Calculated properties

Task: estimate the r2SCAN result for sinhalite (MgAlO(BO₃)).
Answer: D_calc 3.36 g/cm3, energy above the convex hull of competing phases 25 meV atom⁻¹ and crystal binding energy relative to isolated atoms 6.27 eV atom⁻¹
In the lab, MgAlO(BO3) (Pnma) shows a density of 3.48 g/cm³ (sinhalite, specific gravity).

Q: What does r2SCAN give for ordered In₀.₅Ga₀.₅O (space group Ima2)?
A: The D_calc is 6.13 g/cm3, the energy above the convex hull of competing phases is 155 meV atom⁻¹ and the crystal binding energy relative to isolated atoms is 4.27 eV atom⁻¹.

Task: estimate the r²SCAN+D4 result for Sc₂SbI₂ (space group R-3m).
Answer: D_calc 5.04 g/cm3, energy above the convex hull of competing phases -30 meV atom⁻¹ and electronic density of states at the Fermi level N(E_F) 0.38 per eV per atom

Q: What does r2SCAN give for B2 PdBe (space group Pm-3m)?
A: The D_calc is 8.61 g/cm3, the energy above the convex hull of competing phases is -43 meV atom⁻¹, the crystal binding energy relative to isolated atoms is 4.52 eV atom⁻¹ and the electronic density of states at the Fermi level N(E_F) is 0.47 per eV per atom.
Experiment gives it a density of 8.54 g/cm³ (X-ray density).

Q: What does r2SCAN give for Tb₃P₂S (space group Immm)?
A: The D_calc is 7.02 g/cm3, the energy above the convex hull of competing phases is -7 meV atom⁻¹ and the electronic density of states at the Fermi level N(E_F) is 0.23 per eV per atom.

Task: estimate the r2SCAN result for UNiAs₂ (space group P4/nmm).
Answer: D_calc 10.14 g/cm3, energy above the convex hull of competing phases 20 meV atom⁻¹, crystal binding energy relative to isolated atoms 4.73 eV atom⁻¹ and electronic density of states at the Fermi level N(E_F) 0.58 per eV per atom

Task: estimate the r2SCAN result for Ra₂CuScO₄ (space group P4/mmm).
Answer: D_calc 7.36 g/cm3, energy above the convex hull of competing phases -61 meV atom⁻¹ and crystal binding energy relative to isolated atoms 5.47 eV atom⁻¹

Task: estimate the r2SCAN result for Nb₂AuAl₃ (space group P4/mmm).
Answer: D_calc 7.80 g/cm3, energy above the convex hull of competing phases 194 meV atom⁻¹, crystal binding energy relative to isolated atoms 4.84 eV atom⁻¹ and electronic density of states at the Fermi level N(E_F) 0.34 per eV per atom

Q: What does r²SCAN+rVV10 give for Ta₃NbB (space group Cmcm)?
A: The D_calc is 14.05 g/cm3, the energy above the convex hull of competing phases is 36 meV atom⁻¹, the crystal binding energy relative to isolated atoms is 7.96 eV atom⁻¹ and the electronic density of states at the Fermi level N(E_F) is 0.78 per eV per atom.

Q: What does r2SCAN give for Sc₄GeS₃ (space group I4/mmm)?
A: The D_calc is 3.90 g/cm3, the energy above the convex hull of competing phases is -6 meV atom⁻¹, the crystal binding energy relative to isolated atoms is 5.45 eV atom⁻¹ and the electronic density of states at the Fermi level N(E_F) is 0.37 per eV per atom.

Task: estimate the r2SCAN result for BaY₆Mg₂O₁₂ (space group P-6).
Answer: D_calc 5.18 g/cm3, energy above the convex hull of competing phases 183 meV atom⁻¹ and crystal binding energy relative to isolated atoms 6.48 eV atom⁻¹

Task: estimate the r2SCAN result for Na₃V₄O₁₂ (space group P1).
Answer: D_calc 3.23 g/cm3, energy above the convex hull of competing phases 99 meV atom⁻¹, crystal binding energy relative to isolated atoms 5.29 eV atom⁻¹ and electronic density of states at the Fermi level N(E_F) 0.12 per eV per atom

Task: estimate the r2SCAN result for LiNbO3-type magnesium metastannate.
Answer: D_calc 5.70 g/cm3, energy above the convex hull of competing phases 6 meV atom⁻¹ and crystal binding energy relative to isolated atoms 5.01 eV atom⁻¹

Task: estimate the r²SCAN+rVV10 result for InSb₂S₃ (space group P-3m1).
Answer: D_calc 4.96 g/cm3, energy above the convex hull of competing phases 70 meV atom⁻¹, crystal binding energy relative to isolated atoms 3.31 eV atom⁻¹ and electronic density of states at the Fermi level N(E_F) 0.03 per eV per atom

Task: estimate the r2SCAN result for Mg₂CdN₂ (space group I4/mmm).
Answer: D_calc 4.87 g/cm3, energy above the convex hull of competing phases 203 meV atom⁻¹ and crystal binding energy relative to isolated atoms 3.23 eV atom⁻¹

Task: estimate the r2SCAN result for Zr₄Ga₃Ge (space group Pmm2).
Answer: D_calc 7.03 g/cm3, energy above the convex hull of competing phases -1 meV atom⁻¹, crystal binding energy relative to isolated atoms 5.18 eV atom⁻¹ and electronic density of states at the Fermi level N(E_F) 0.48 per eV per atom

Task: estimate the optB86b-vdW result for Pr₂NBr₂F (space group Ibam).
Answer: D_calc 6.17 g/cm3 and energy above the convex hull of competing phases -61 meV atom⁻¹

Q: What does r2SCAN give for KTaOBr4 (space group C2)?
A: The D_calc is 4.64 g/cm3, the energy above the convex hull of competing phases is -8 meV atom⁻¹ and the crystal binding energy relative to isolated atoms is 4.19 eV atom⁻¹.

Task: estimate the r2SCAN result for NiAs-type iron monoantimonide (space group P6₃/mmc).
Answer: D_calc 7.99 g/cm3, energy above the convex hull of competing phases 90 meV atom⁻¹, crystal binding energy relative to isolated atoms 3.52 eV atom⁻¹ and electronic density of states at the Fermi level N(E_F) 0.51 per eV per atom
As measured, it has a density of 8.05 g/cm³ (hexagonal, X-ray diffraction).

Task: estimate the r2SCAN result for Bi₃O₂S₃ (space group I4/mmm).
Answer: D_calc 7.51 g/cm3, energy above the convex hull of competing phases 33 meV atom⁻¹ and crystal binding energy relative to isolated atoms 3.46 eV atom⁻¹

Task: estimate the r2SCAN result for MnFe2Ga3 (space group Cmmm).
Answer: D_calc 7.86 g/cm3, energy above the convex hull of competing phases 9 meV atom⁻¹, crystal binding energy relative to isolated atoms 3.67 eV atom⁻¹ and electronic density of states at the Fermi level N(E_F) 0.43 per eV per atom

Q: What does r2SCAN give for NbSi (space group Cmcm)?
A: The D_calc is 6.55 g/cm3, the energy above the convex hull of competing phases is 41 meV atom⁻¹, the crystal binding energy relative to isolated atoms is 6.16 eV atom⁻¹ and the electronic density of states at the Fermi level N(E_F) is 0.51 per eV per atom.

Task: estimate the r²SCAN+rVV10 result for ScIn3S6 (space group I41/amd).
Answer: D_calc 4.13 g/cm3, energy above the convex hull of competing phases 26 meV atom⁻¹ and crystal binding energy relative to isolated atoms 4.17 eV atom⁻¹

Task: estimate the r2SCAN result for IrCu₃ (space group R-3m).
Answer: D_calc 12.80 g/cm3, energy above the convex hull of competing phases 53 meV atom⁻¹, crystal binding energy relative to isolated atoms 4.65 eV atom⁻¹ and electronic density of states at the Fermi level N(E_F) 0.51 per eV per atom

Task: estimate the r2SCAN result for PbHg₂O₄ (space group C2/m).
Answer: D_calc 10.18 g/cm3, energy above the convex hull of competing phases 27 meV atom⁻¹ and crystal binding energy relative to isolated atoms 2.78 eV atom⁻¹

Task: estimate the r²SCAN+D4 result for β-cadmium hydroxide.
Answer: D_calc 4.97 g/cm3 and energy above the convex hull of competing phases -24 meV atom⁻¹
In the lab, Cd(OH)2 (P-3m1) shows a density of 4790 kg/m³ (trigonal, 288 K).

Q: What does r²SCAN+rVV10 give for Ca₃Ge₂P₄ (space group P2₁/c)?
A: The D_calc is 3.21 g/cm3, the energy above the convex hull of competing phases is -43 meV atom⁻¹ and the crystal binding energy relative to isolated atoms is 4.17 eV atom⁻¹.

Q: What does r²SCAN+rVV10 give for AgS (space group C2/m)?
A: The D_calc is 5.60 g/cm3, the energy above the convex hull of competing phases is 154 meV atom⁻¹, the crystal binding energy relative to isolated atoms is 3.06 eV atom⁻¹ and the electronic density of states at the Fermi level N(E_F) is 0.17 per eV per atom.

Task: estimate the r2SCAN result for Ni₂Rh (space group Immm).
Answer: D_calc 10.31 g/cm3, energy above the convex hull of competing phases 6 meV atom⁻¹ and crystal binding energy relative to isolated atoms 4.89 eV atom⁻¹

Task: estimate the r2SCAN result for ScZnGe (space group P6₃/mmc).
Answer: D_calc 5.72 g/cm3, energy above the convex hull of competing phases -9 meV atom⁻¹, crystal binding energy relative to isolated atoms 3.75 eV atom⁻¹ and electronic density of states at the Fermi level N(E_F) 0.17 per eV per atom

Q: What does vdW-DF-cx give for HfTaSe (space group P4/nmm)?
A: The D_calc is 12.61 g/cm3, the energy above the convex hull of competing phases is 59 meV atom⁻¹ and the electronic density of states at the Fermi level N(E_F) is 0.63 per eV per atom.

Q: What does r²SCAN+rVV10 give for ordered InSb₀.₅P₀.₅ (space group I-42d)?
A: The D_calc is 5.35 g/cm3, the energy above the convex hull of competing phases is 22 meV atom⁻¹ and the crystal binding energy relative to isolated atoms is 3.16 eV atom⁻¹.